compound & system & method & remark & vertical PL energy, conduction band electron captured by the defect at q = +2 [eV] \\
\hline
baddeleyite-type hafnia & Mn-on-Hf substitution, net spin 5 μB at charge +2 and 4 μB at charge +1 & DD-r2SCAN & the spin is unsure; such values missed their lab check & 4.67 \\